DFT results

## BaTl2 (space group P63/mmc), (10-11) surface, 8.0 Å film
DFT (PBEsol) results
⟨d<sub>NN</sub>⟩: 3.227 Å
height difference between the highest and lowest nuclei in the film: 6.507 Å
minimum atomic pair distance r<sub>min</sub>: 3.061 Å

## InGa<sub>3</sub>S<sub>4</sub> (space group P3m1), silicon incorporated on the gallium sublattice (Si<sub>Ga</sub>) (site 1 of 3), 1 out of 12
r2SCAN0 results
calculated energy of the lowest unoccupied state relative to the highest occupied state: 0.000 eV